Simulation summary

crystal; case; method; remark; lattice constant along the metal-oxygen chain axis [Å]; lattice constant along the halogen-bridged axis [Å]; thickness between its outer atomic planes [Å]; metal dimerization (long minus short metal-metal distance across the halogen bridges) [Å]
an NbOI2-type monolayer of TaOCl2; relaxed from a polar start; DFT-r2SCAN; "not checked against measurements; it has no polar well"; 3.838; 6.653; 3.92; 0.854